crystal & symmetry & method & rigidity modulus [GPa] & modulus of elasticity in tension [GPa] \\
\hline
Li$_4$EuNbN$_4$ & P2/m & r²SCAN & 93.6 & 220 \\